Computed values

LDA predicts that trigonal CaHg3Sr2 (P-3m1) (remark: doubtful: it includes the strain energy of another functional's geometry) has a ΔH_mix relative to SrHg (Pm-3m) and CaHg (Pm-3m) of 13.51 meV per atom.